DFT results

dissociative electron ionisation of an isolated Pb(OH)2 molecule into Pb(OH)⁺, neutral OH and 2 outgoing electrons by ωB97M-V//ωB97X-D3(BJ) (remark: not checked against measurements) -> 0 K thermochemical threshold energy 10.35 eV
dissociative electron attachment to gas-phase SF5Cl yielding F⁻ and SF4Cl by B2GP-PLYP-D3(BJ)//ωB97X-D3(BJ) (remark: not checked against measurements) -> 0 K thermochemical threshold energy 0.45 eV